A neutral arsenic-on-phosphorus antisite (AsP) in ordered AlAs0.25P0.75 (P-43m) (32-atom cell) was studied in PBEsol, where its mean outward shift of the defect site's first shell of neighbours equals 0.063 Å and its largest shift of a host atom equals 0.063 Å.